Y4SnTe4 (C2/m), Cd substituting for Y (next to 1 Sn and 5 Te), 4.17% Cd by LDA => density of states N(E) averaged over approximately EF ± 0.4 eV 0.200 states/eV per atom
YB₆ (yttrium hexaboride) (Pm3̄m), Mg dopant on an Y site, 1 out of 8 by r²SCAN-L => density of states N(E) averaged over approximately EF ± 0.4 eV 0.123 states/eV per atom
lanthanum cobalt silicide (La₂Co₂Si) (R3̄m), neutral Si-site vacancy, 35-atom supercell by LDA => density of states N(E) averaged over approximately EF ± 0.4 eV 1.100 states/eV per atom
vanadium ruthenium silicide (V₅RuSi₂) (P4̄m2), neutral Ru-site vacancy, 32-atom supercell by HISS => density of states N(E) averaged over approximately EF ± 0.4 eV 0.410 states/eV per atom
LaCuPdSb2 (P4/nmm), neutral B interstitial, 40-atom cell by HISS => density of states N(E) averaged over approximately EF ± 0.4 eV 0.241 states/eV per atom
Y-Ag-Al compound Y₃Ag₂Al (P4/mmm), Zn dopant on an Ag site, 1 out of 8 by r²SCAN-L => density of states N(E) averaged over approximately EF ± 0.4 eV 0.721 states/eV per atom
Pt-In compound Pt₁₁In₅ (P2/m), neutral antisite Pt on the In sublattice (next to 12 Pt), 32-atom supercell by PBEsol => density of states N(E) averaged over approximately EF ± 0.4 eV 0.608 states/eV per atom
Sc8As3Te4S (R-3m), neutral As-on-Sc antisite (next to 2 As, 1 S and 3 Te), 32-atom cell by HSE06 => density of states N(E) averaged over approximately EF ± 0.4 eV 0.337 states/eV per atom